When La₄PSe₃ (#139) is calculated with vdW-DF3-opt1, the computed band gap E_g is 0.00 eV.
We ran HISS on MnBiO₄ (#141) and found that its computed band gap E_g is 1.25 eV.
When CaPdCd (#62) is calculated with DFT-HSE06, the computed band gap E_g is 0.00 eV.
When a (112̄0)-cut slab of TiAgIn (film thickness ~9 Å) is calculated with DFT-HSE06, the computed band gap E_g is 0.00 eV.